Simulation summary

| crystal | system | functional | result |
|---|---|---|---|
| initially adsorbate-free Cu(110) slab with S added at an areal density of 16.7 nm⁻² | recoil ejection of S from the surface, outermost S atom with 4 S-Cu bonds to the surface, 5.734 eV recoil along the outward surface normal, 0.72 nm² cell, 0 K, single trajectory | r2SCAN molecular dynamics | kinetic energy of the S along the normal (at 129.6 fs) 0.22 eV |
| bare zinc-blende ZnS(110) | recoil ejection of S from the surface, S atom 2.05 Å below the topmost atom, with 4 S-Zn bonds to the surface, 10.14 eV recoil along the outward surface normal, 1.22 nm² cell, 0 K, single trajectory | r2SCAN molecular dynamics | kinetic energy of the S along the normal (at 72.05 fs) 1.84 eV; kinetic energy of the S along the normal (at 85.91 fs) 1.62 eV; kinetic energy of the S along the normal (at 103.64 fs) 1.38 eV; kinetic energy of the S along the normal (at 122.66 fs) 1.16 eV; kinetic energy of the S along the normal (at 139.52 fs) 1.01 eV; kinetic energy of the S along the normal (at 160.83 fs) 0.88 eV |